Calculations on the gas-phase formation of Hf(OOH)I3 and HI from HfI4 and H2O2 by protonolysis with ωB97X-D3(BJ) yield a S(TS) − S(separated reactants) at 298 K and 1 bar on the singlet spin surface of -157.4 J/(mol K) and a zero-point energy of the singlet transition state relative to the separated reactants of -9.8 kJ mol⁻¹.
Calculations on the gas-phase protolysis VOCl3 + HCOOH → VO(HCOO)Cl2 + HCl with ωB97X-D3(BJ) yield a S(TS) − S(separated reactants) at 298 K and 1 bar on the singlet spin surface of -168.4 J/(mol K) and a zero-point energy of the singlet transition state relative to the separated reactants of -6.9 kJ mol⁻¹.
With ωB97X-D3(BJ) (ωB97X-V for some structures), we obtain for the gas-phase formation of MoH3(O)Cl and HCl from MoH2(O)Cl2 and H2 by protonolysis a S(TS) − S(separated reactants) at 298 K and 1 bar on the singlet spin surface of -121.9 J/(mol K) and a zero-point energy of the singlet transition state relative to the separated reactants of 12.5 kJ mol⁻¹.
With ωB97X-D3(BJ), we obtain for the gas-phase formation of Ge(OCH3)4 and H2 from GeH(OCH3)3 and CH3OH by protonolysis a S(TS) − S(separated reactants) at 298 K and 1 bar on the singlet spin surface of -174.3 J/(mol K) and a zero-point energy of the singlet transition state relative to the separated reactants of -6.9 kJ mol⁻¹.
Calculations on the gas-phase protolysis Ta(CH3)3Cl2 + HBr → Ta(CH3)2BrCl2 + CH4 with ωB97X-D3(BJ) yield a S(TS) − S(separated reactants) at 298 K and 1 bar on the singlet spin surface of -154.7 J/(mol K) and a zero-point energy of the singlet transition state relative to the separated reactants of 4.7 kJ mol⁻¹.
With ωB97X-D3(BJ), we obtain for the gas-phase abstraction Cu(P(CH3)3)Cp + OH → Cu(P(CH2)(CH3)2)Cp + H2O an activation entropy at 298 K and 1 bar relative to the separated reactants on the doublet surface of -131.2 J/(mol K) and a ZPE contribution to ΔH‡ relative to the separated reactants on the doublet surface of 1.8 kJ mol⁻¹.
With ωB97X-D3(BJ), we obtain for the gas-phase abstraction reaction of MoBr4 with SiCl3 to give MoBr3 and SiBrCl3 a ΔS‡_quartet at 298 K and 1 bar versus separated reactants of -186.0 J/(mol K) and a zero-point energy contribution to the activation enthalpy on the quartet path relative to isolated reactants of 3.2 kJ mol⁻¹.
With ωB97X-D3(BJ), we obtain for gas-phase SiH2Cl2 activation by IrCl3 through oxidative addition to yield Ir(SiH2Cl)Cl4 a ΔS‡(298 K, 1 bar) from separated reactants on the triplet surface of -179.8 J/(mol K) and a ZPE correction to ΔH‡ (triplet surface, relative to separated reactants) of 3.1 kJ mol⁻¹.
Calculations on the gas-phase formation of MoO2(CH3O)2 and HBr from MoO2(CH3O)Br and CH3OH by protonolysis with ωB97X-D3(BJ) yield a S(TS) − S(separated reactants) at 298 K and 1 bar on the singlet spin surface of -171.6 J/(mol K) and a zero-point energy of the singlet transition state relative to the separated reactants of -10.1 kJ mol⁻¹.
With ωB97X-D3(BJ), we obtain for the gas-phase protolysis Sn(CH3)(NH2)3 + NH3 → Sn(NH2)4 + CH4 a S(TS) − S(separated reactants) at 298 K and 1 bar on the singlet spin surface of -166.8 J/(mol K) and a zero-point energy of the singlet transition state relative to the separated reactants of -3.4 kJ mol⁻¹.
With ωB97X-D3(BJ), we obtain for the gas-phase abstraction Cu(P(CH3)3)(acac) + NH2 → Cu(CH3C(O)CHC(CH2)O)(P(CH3)3) + NH3 (acac: acetylacetonate) an activation entropy at 298 K and 1 bar relative to the separated reactants on the doublet surface of -138.6 J/(mol K) and a ZPE contribution to ΔH‡ relative to the separated reactants on the doublet surface of -1.7 kJ mol⁻¹.
Calculations on the gas-phase protolysis MoCp2Cl2 + CH3OH → Mo(CH3O)Cp2Cl + HCl with ωB97X-D3(BJ) yield a S(TS) − S(separated reactants) at 298 K and 1 bar on the singlet spin surface of -173.1 J/(mol K) and a zero-point energy of the singlet transition state relative to the separated reactants of 4.1 kJ mol⁻¹.
Calculations on MoI4 + SiH3N(CH3)2 → Mo(N(CH3)2)I3 + SiH3I (ligand exchange, gas phase) with ωB97X-D3(BJ) yield a ΔS‡(298 K, 1 bar) from separated reactants on the triplet surface of -195.1 J/(mol K) and a ZPE correction to ΔH‡ (triplet surface, relative to separated reactants) of 5.9 kJ mol⁻¹.
With ωB97X-D3(BJ), we obtain for Mo(CH3)3Cl2 + Al(CH3)3 → Mo(CH3)4Cl + Al(CH3)2Cl (gas-phase ligand exchange) an activation entropy at 298 K and 1 bar relative to the separated reactants on the doublet surface of -191.4 J/(mol K) and a ZPE contribution to ΔH‡ relative to the separated reactants on the doublet surface of 8.6 kJ mol⁻¹.
Calculations on the gas-phase protolysis Pt(CH3)3Cp + CH3OH → Pt(CH3O)(CH3)3 + CpH with ωB97X-D3(BJ) yield a S(TS) − S(separated reactants) at 298 K and 1 bar on the singlet spin surface of -183.3 J/(mol K) and a zero-point energy of the singlet transition state relative to the separated reactants of -2.8 kJ mol⁻¹.
Calculations on the gas-phase formation of W(CH3)4F2 and CH4 from W(CH3)5F and HF by protonolysis with ωB97X-D3(BJ) yield a S(TS) − S(separated reactants) at 298 K and 1 bar on the singlet spin surface of -168.8 J/(mol K) and a zero-point energy of the singlet transition state relative to the separated reactants of 5.1 kJ mol⁻¹.